crystal	space group	case	theory	defect formation enthalpy ΔHf [eV]
LaScAl₂	Fm3̄m	neutral missing La atom, pure-element reservoirs, 32-atom supercell	SevenNet-0 (machine-learned potential)	0.59
MgSnC₂O₆	R3̄	neutral missing C atom, pure-element reservoirs, 40-atom supercell	MACE-MPA-0 (machine-learned potential)	4.69